At the DFT-r2SCAN level, Ga1 Ru3 U2 in R-3m, rhombohedral shows a crystal density of 13.71 g/cc, a ΔE vs. competing phases of 36 meV/atom, a cohesion energy of 5.83 eV per atom and a Fermi-level density of states of 1.22 per eV per atom.
According to r2SCAN+rVV10, KAuTe in Pmma has a crystal density of 6.13 g/cc, a ΔE vs. competing phases of 13 meV/atom and a cohesion energy of 3.13 eV per atom.
At the r2SCAN+rVV10 with independent particles and r2SCAN+rVV10's gap level, Nb2 Se6 Sr1 W1 in P-6, hexagonal shows a high-frequency dielectric constant ε∞ in the independent-particle approximation of 11.20 and a polarization anisotropy of the absorption onset of 0.64 eV.
According to r2SCAN+rVV10, Cs1 Pd2 Rb1 Te4 in C222_1, orthorhombic has a crystal density of 5.57 g/cc, a ΔE vs. competing phases of 44 meV/atom and a cohesion energy of 3.27 eV per atom.
At the r2SCAN+rVV10 level, C1 Ca2 N1 O5 Re1 in P1, triclinic shows a crystal density of 3.86 g/cc, a ΔE vs. competing phases of 277 meV/atom and a cohesion energy of 5.83 eV per atom.
At the DFT-r2SCAN level, Co2 Cs1 Se6 Ta1 in Cm, monoclinic shows a crystal density of 5.41 g/cc, a ΔE vs. competing phases of 25 meV/atom and a cohesion energy of 4.06 eV per atom.
At the r2SCAN, for the best-conducting or the mean polarisation level, cubic Laves phase LuIr2 (remark: above a zero of ε1 at 0.38 eV that is too damped to count) shows a lowest plasmon energy for the most conductive or the average polarisation of 15.72 eV.
According to DFT-PBEsol, N1 Te1 Th1 in P4/nmm, tetragonal has a crystal density of 9.00 g/cc and a Fermi-level density of states of 0.26 per eV per atom.
At the G0W0 from r2SCAN level, B1 S3 Y1 in R32, rhombohedral (start: r²SCAN) shows a smallest direct quasiparticle gap from G0W0 on top of r2SCAN of 3.76 eV and a r2SCAN-based G0W0 direct–fundamental gap difference of 0.31 eV.
According to DFT-r2SCAN, N1 Pd2 Sr2 in Pmmm, orthorhombic has a crystal density of 6.18 g/cc, a ΔE vs. competing phases of 118 meV/atom and a Fermi-level density of states of 0.44 per eV per atom.
At the DFT-PBE level, Na1 P1 Si1 in R3m, rhombohedral shows a formation energy from the elements of -0.27 eV per atom.
According to a calculation of effective masses (r2SCAN on HSE06+D3's structure, without spin-orbit coupling), InSeI in R3m has a hole effective mass in the lightest direction of 0.86 m0, a mh* along the heaviest direction of 4.51 m0, a splitting between the top two valence bands at the VBM of 0.00 eV, a closest approach in energy of the next band to the lowest conduction band in the vicinity of the CBM of 3.92 eV and a smallest energy separation to the next band among states near the valence band maximum of 0.00 eV.